First-principles data

reduced-density amorphous InGaZnO4 (ρ = 5.24 g cm⁻³), Ga atom (bonded to 4 O; 3.18 Å from the defect) at interstitial H (charge +1; as a hydroxyl; nearest metals Zn at 2.4 Å, In at 2.6 Å, In at 2.9 Å, In at 3.1 Å and Ga at 3.2 Å) by DFT-r2SCAN (remark: such values missed their lab check; a learned potential made the glass; the sign means little, as η is near 1) → quadrupole interaction constant C_Q of the ⁷¹Ga nucleus 13.8 MHz, EFG asymmetry parameter η 0.95
amorphous Ga2O3, Ga atom (bonded to 5 O; 2.41 Å from the defect) at interstitial H (charge -1; as a hydroxyl; nearest metals Ga at 2.4 Å, Ga at 2.4 Å, Ga at 2.8 Å, Ga at 3.0 Å and Ga at 3.3 Å) by LAK on r2SCAN geometries (remark: such values missed their lab check; a learned potential made the glass; metals trap two of the electrons, and in HSE06 such forms are almost never as stable as charge +1; includes a lasting rearrangement of the glass) → quadrupole interaction constant C_Q of the ⁷¹Ga nucleus 20.3 MHz
amorphous In-Ga-Zn oxide (In:Ga:Zn = 2:1:1), Ga atom (bonded to 4 O; 3.94 Å from the defect) at interstitial H (charge -1; as H on metal; nearest metals Ga at 1.8 Å, In at 2.0 Å, Zn at 2.5 Å, In at 3.1 Å and Ga at 3.2 Å) by DFT-r2SCAN (remark: such values missed their lab check; a learned potential made the glass; usually not the lowest form at this charge) → quadrupole interaction constant C_Q of the ⁷¹Ga nucleus -15.6 MHz, EFG asymmetry parameter η 0.79
non-crystalline In–Ga–Zn oxide with [In]:[Ga]:[Zn] = 1:3:2, Ga atom (neighbours O at 1.80, 1.84, 1.86 and 1.87 Å; nearest metal Zn at 2.92 Å; 2.35 Å from the defect) at interstitial H (charge +1; as a hydroxyl; nearest metals Ga at 2.3 Å, Zn at 2.7 Å, In at 2.7 Å, Ga at 2.9 Å and In at 2.9 Å) by HSE06 on r2SCAN geometries (remark: such values missed their lab check; a learned potential made the glass) → quadrupole interaction constant C_Q of the ⁷¹Ga nucleus -17.7 MHz, EFG asymmetry parameter η 0.31